4H-SiC (P63mc), C on Si's site next to Cl on C's site, on the hexagonal site of C and the quasi-cubic site of Si, net spin 1 μB at charge +2 and 0 μB at charge +1, in a metastable form at charge +2 by DFT-r2SCAN (remark: other motions may carry the capture; such barriers missed their lab check, and real ones can be far lower) => Marcus barrier for electron capture in charge state +2 0.12 eV
Li and Nb co-doped wurtzite GaN (4.17% and 4.17% of cation sites, respectively), stress-free, single Ga$_{44}$Li$_2$Nb$_2$N$_{48}$ special quasirandom structure, collective polarization reversal through the hexagonal-BN-like intermediate by DFT-r2SCAN (remark: the same calculation in r2SCAN+rVV10 missed its lab check; real films switch at far lower fields) => forward intrinsic coercive field (maximum-slope estimate from the switching path) 32.6 MV/cm, intrinsic coercive field for backward switching, from the steepest slope of the energy path 31.1 MV/cm
HfO$_2$ (No. 29), Sc-for-Hf substitution, spin magnetic moments of 2 and 1 μB in charge states +1 and 0, respectively by DD-r2SCAN (remark: the same atoms are lower as another defect) => configuration-coordinate difference ΔQ between the q = +1 and q = 0 equilibrium geometries 3.35 amu^½ Å, peak atomic displacement for the +1/0 charge-state pair 0.17 Å
a-Al$_2$O$_3$ on a-InGaZnO$_4$, Ga atom (bonded to 4 O at 1.77 to 1.94 Å; 2.7 Å from the defect's centre; 0.5 Å into the amorphous InGaZnO4 from the interface) at an O vacancy (charge +2; 0.2 Å into the amorphous InGaZnO4 from the interface) in a stack by HSE06 ΔSCF (remark: atoms' shifts narrowly missed their lab check; one small model of the interface; includes a wider rearrangement of the stack; not converged with the cell's size) => ΔE$_B$(Ga 2p) referenced to the average line position inside the a-InGaZnO$_4$ layer without the defect 0.75 eV
initially bare cubic TaN(100), after adsorbing 5.2 O per nm², removal of one surface atom as NO(g), 0.77 nm² cell by RPBE//r2SCAN+rVV10 (remark: not checked against measurements; a rebuilt layer, which a real surface needn't reach; an upper bound; r2SCAN+rVV10's magnetism here may be an artefact; the starting surface has a lower form) => removal energy of the most easily removed site found, with surface species providing any ligands 7.33 eV
GaInO$_4$Zn (No. 10), O–Hf defect pair (O$_{i}$–Hf$_{In}$), with an ordered cation distribution, In sublattice site surrounded by 6 O at 2.19 Å on average, net spin moment 0 μB when the charge is +1 and 1 μB when it is 0, in a metastable geometry when it is +1 by HISS (remark: a lower electronic state was found; one charge is never the lowest (negative U); such values missed their lab check) => E$_{rel}$ (q = +1, from the q = 0 geometry) 3.10 eV, Huang–Rhys factor S for relaxation in charge state +1 from the geometry of charge state 0 56, effective mode energy in charge state +1, one-dimensional +1/0 configuration coordinate 55 meV, effective mode energy in charge state 0, one-dimensional +1/0 configuration coordinate 35 meV
water attack on cluster-modeled SiO$_2$ (Si(OH)F$_2$-OSiH$_3$) with Si-O bond rupture in aqueous solution, microsolvated by 2 additional waters, in pure water, associative channel by ωB97M-V/SMD//B3LYP-D4 (remark: this method missed its lab check) => Gibbs free energy of association of the separated reactants into the reactant complex at 25 °C 13.0 kJ mol⁻¹, Gibbs free energy difference ΔG at 25 °C of transition state 1 (Si-O formation accompanied by H transfer) with respect to the sum of the isolated reactants 52.7 kJ mol⁻¹, ΔG of the first intermediate (adduct) vs. separated reactants at 25 °C 36.7 kJ mol⁻¹, ΔG of TS2 vs. separated reactants (H transfer, 25 °C) 42.1 kJ mol⁻¹, second-intermediate free energy referenced to the free reactants (adduct, 25 °C) 38.5 kJ mol⁻¹, ΔG‡ for Si-O bond cleavage via TS3 measured from the separated reactants at 25 °C 40.9 kJ mol⁻¹
amorphous In-Ga-Zn-O (In:Ga:Zn = 3:1:1), O atom (of those within 4 Å) whose 1s level changes most at an O vacancy (charge +2) by DFT-r2SCAN (remark: such values missed their lab check; a learned potential made the glass; some sites aren't minima in HSE06; some sites include a lasting rearrangement of the glass) => size of the quadrupole coupling C_Q of ¹⁷O, mean over the 4 sites where it's bonded to 3 In 5.63 MHz, size of the quadrupole coupling C_Q of ¹⁷O, mean over the 4 sites where it's bonded to 4 In 2.67 MHz, size of the quadrupole coupling C_Q of ¹⁷O, mean over the 5 sites where it's bonded to 1 In, 1 Ga and 1 Zn 4.07 MHz